When orthorhombic Mg2SnGeN4 [Pmn21, #31] (uniaxial strain ∥ [100]: -1%) is calculated with DD-RSH-CAM, the calculated band gap is 3.36 eV.
We ran DFT-LDA on monoclinic Ta2V2AlSn [C2/m, #12] and found that its calculated band gap is 0.00 eV.